Calculated properties

According to r2SCAN, Pd₂Sr₃O₅ (Immm) has a real relative permittivity (n² − k²) at 633 nm of 8.5 and an imaginary part of the dielectric constant at a wavelength of 633 nm of 2.2. At the r2SCAN level, ScPd12In3 (P4/mmm) shows a real relative permittivity (n² − k²) at 633 nm of -0.94 and an imaginary part of the dielectric constant at a wavelength of 633 nm of 32. At the r2SCAN+rVV10 level, Th₂CoBr₂ (C2/m) shows a real relative permittivity (n² − k²) at 633 nm of 9.8 and an imaginary part of the dielectric constant at a wavelength of 633 nm of 5.0. According to r2SCAN+rVV10, Y4AgTeSe2 (P2/m) has a real relative permittivity (n² − k²) at 633 nm of -1.7 and an imaginary part of the dielectric constant at a wavelength of 633 nm of 9.4. At the r2SCAN level, Al₄PdRu₃ (Pmmm) shows a real relative permittivity (n² − k²) at 633 nm of 3.1 and an imaginary part of the dielectric constant at a wavelength of 633 nm of 12. At the r2SCAN level, AlMgSc₆ (P4/mmm) shows a real relative permittivity (n² − k²) at 633 nm of -6.5 and an imaginary part of the dielectric constant at a wavelength of 633 nm of 14. At the r2SCAN level, AlPd₂Mg₂ (Immm) shows a real relative permittivity (n² − k²) at 633 nm of -7.7 and an imaginary part of the dielectric constant at a wavelength of 633 nm of 6.7. At the r2SCAN level, Sn₃Ni₁₂W (P4/mmm) shows a real relative permittivity (n² − k²) at 633 nm of -8.9 and an imaginary part of the dielectric constant at a wavelength of 633 nm of 24. At the r2SCAN+U level, MnSrAsO₆ (P312) shows a real relative permittivity (n² − k²) at 633 nm of 3.0 and an imaginary part of the dielectric constant at a wavelength of 633 nm of 0.29. According to r2SCAN, Rh₂RuV (P4/mmm) has a real relative permittivity (n² − k²) at 633 nm of -4.6 and an imaginary part of the dielectric constant at a wavelength of 633 nm of 63. According to r2SCAN, Mn₂ScYSi₂ (P4mm) has a real relative permittivity (n² − k²) at 633 nm of 3.3 and an imaginary part of the dielectric constant at a wavelength of 633 nm of 18. According to r2SCAN, La2Ir9Al16 (Immm) has a real relative permittivity (n² − k²) at 633 nm of 1.8 and an imaginary part of the dielectric constant at a wavelength of 633 nm of 16. According to r2SCAN, Sn₂Cu₃Sr (C2/m) has a real relative permittivity (n² − k²) at 633 nm of -0.15 and an imaginary part of the dielectric constant at a wavelength of 633 nm of 14. According to r2SCAN, In₂RuMg₈ (Immm) has a real relative permittivity (n² − k²) at 633 nm of -4.6 and an imaginary part of the dielectric constant at a wavelength of 633 nm of 29. According to r2SCAN, MoSi2-type Al₂Fe (I4/mmm) has a real relative permittivity (n² − k²) at 633 nm of 24 and an imaginary part of the dielectric constant at a wavelength of 633 nm of 22. According to r2SCAN+rVV10, BiGa₂Sb (I-42d) has a real relative permittivity (n² − k²) at 633 nm of 8.8 and an imaginary part of the dielectric constant at a wavelength of 633 nm of 17. According to r2SCAN, Ag₄MgSb (C2/m) has a real relative permittivity (n² − k²) at 633 nm of -16 and an imaginary part of the dielectric constant at a wavelength of 633 nm of 21. According to r2SCAN, Ti2RuB2 (P4/mbm) has a real relative permittivity (n² − k²) at 633 nm of 11 and an imaginary part of the dielectric constant at a wavelength of 633 nm of 24. According to r2SCAN, Ca4In3Ge (P4/mmm) has a real relative permittivity (n² − k²) at 633 nm of -11 and an imaginary part of the dielectric constant at a wavelength of 633 nm of 10. At the r2SCAN level, Ga₂AgCa (Cmcm) shows a real relative permittivity (n² − k²) at 633 nm of -6.1 and an imaginary part of the dielectric constant at a wavelength of 633 nm of 20. According to r2SCAN, Ga₂AuHf (P4/mmm) has a real relative permittivity (n² − k²) at 633 nm of 2.9 and an imaginary part of the dielectric constant at a wavelength of 633 nm of 23. At the r2SCAN level, antiperovskite TlTi₃N shows a real relative permittivity (n² − k²) at 633 nm of 11 and an imaginary part of the dielectric constant at a wavelength of 633 nm of 16. According to r2SCAN, RuNi₅Cr₂ (Immm) has a real relative permittivity (n² − k²) at 633 nm of -6.7 and an imaginary part of the dielectric constant at a wavelength of 633 nm of 31. According to r2SCAN, GaHf₄C₂Te (P-6m2) has a real relative permittivity (n² − k²) at 633 nm of -0.97 and an imaginary part of the dielectric constant at a wavelength of 633 nm of 16.